crystal & case & functional & remark & maximum atom-resolved spin moment [Bohr magnetons] \\
\hline
CuNb2O6 (copper niobium oxide) & slab cut parallel to the (100) plane, ~11 Å thick, indexed on the ordered crystal's axes & DFT (PBEsol) & not the ground state & 0.592 \\